Calculated properties

Fe2CoPd3 (P2/m) by PET-OMat-S (machine-learned potential) → bulk modulus 145 GPa
RbKAgAs (rubidium potassium silver arsenide) (#11) by PET-MAD-S 1.6 (machine-learned potential) → bulk modulus 22 GPa
TiIr4Al5 intermetallic (#123) by MACE-MPA-0 (machine-learned potential) → bulk modulus 210 GPa
Pb2AuI7 (lead gold iodide) (#2) by MACE-MPA-0+D3(BJ) (machine-learned potential) → bulk modulus 15 GPa
ordered Sr0.25Ca0.75Se2 (#3) by GGA-PBEsol → bulk modulus 45 GPa
CsAg2Cl2I (#11) by HSE → bulk modulus 7 GPa
Cd2Zn2Se3Te (#8) by Stillinger-Weber (force field) → bulk modulus 60 GPa
WNb2Al (P4/mmm) by PET-OMAD-S (machine-learned potential) → bulk modulus 173 GPa
Ba4SeSH4 (#65) by vdW-DF3-opt2 → bulk modulus 39 GPa
Mg2LiInS4 (I-42m) by MACE-MPA-0 (machine-learned potential) → bulk modulus 47 GPa
BaZn3Al4 intermetallic (#123) by GGA-PBEsol → bulk modulus 64 GPa
K2Au2ICl3 (Cm) by PET-OMAD-S (machine-learned potential) → bulk modulus 7 GPa